First-principles data

A neutral S self-interstitial in manganese disulphide (Pm, #6) (24 atoms per supercell) was studied in r2SCAN+rVV10, where its mean density of states in a window of roughly ±0.4 eV centred on E$_F$ equals 0.167 states/eV per atom, its total spin magnetic moment of the cell equals 0.001 Bohr magnetons and its highest spin moment of any atom equals 3.005 Bohr magnetons. A neutral N interstitial in CaLa4Te5 (I4/m) (30-atom cell) was studied in HSE06, where its mean density of states in a window of roughly ±0.4 eV centred on E$_F$ equals 0.405 states/eV per atom. Within mBEEF, Ga3NPAs (Cm) is found to have a mean density of states in a window of roughly ±0.4 eV centred on E$_F$ of 0.023 states/eV per atom. V6IrGe (Pm-3) was studied in LDA, where its mean density of states in a window of roughly ±0.4 eV centred on E$_F$ equals 1.071 states/eV per atom. Re substituting for Au in NbAu2 (P6/mmm) (16.7% Re) was studied in rev-vdW-DF2, where its mean density of states in a window of roughly ±0.4 eV centred on E$_F$ equals 0.828 states/eV per atom. Within MS-B86bl, a substitutional Sc impurity in gray antimony (Sb) (3.12% Sc-doped) is found to have a mean density of states in a window of roughly ±0.4 eV centred on E$_F$ of 0.244 states/eV per atom. Within r²SCAN, ordered Sn$_{0.5}$Ge$_{0.5}$ (R$\bar{3}$m, #166) is found to have a mean density of states in a window of roughly ±0.4 eV centred on E$_F$ of 0.105 states/eV per atom. A neutral Ga vacancy (site 2 of 6) in Ga6N5As (Cm) (24-atom cell) was studied in r²SCAN (remark: doubtful: a label or description may not fit the structure that was computed), where its mean density of states in a window of roughly ±0.4 eV centred on E$_F$ equals 0.192 states/eV per atom. Within LDA, a neutral V-on-Zr antisite in ZrVMn4 (F-43m) (24-atom cell) is found to have a mean density of states in a window of roughly ±0.4 eV centred on E$_F$ of 1.713 states/eV per atom, a degree of spin polarisation around E$_F$ of 8.62 %, a total spin magnetic moment of the cell of 8.035 Bohr magnetons and a highest spin moment of any atom of 0.839 Bohr magnetons. Pb on the Mg site in MgTi$_3$C (Pm$\bar{3}$m, #221) (1-in-7 replacement) was studied in r2SCAN+SOC, where its mean density of states in a window of roughly ±0.4 eV centred on E$_F$ equals 0.587 states/eV per atom. Within vdW-DF-cx, Cu$_3$Ru$_3$Ir$_2$ (P$\bar{3}$m1, #164) is found to have a mean density of states in a window of roughly ±0.4 eV centred on E$_F$ of 0.843 states/eV per atom. Within r²SCAN, Ge on the Ni site in FeNi$_2$S$_4$ (I4$_1$/amd, #141) (1-in-8 replacement) is found to have a mean density of states in a window of roughly ±0.4 eV centred on E$_F$ of 0.536 states/eV per atom.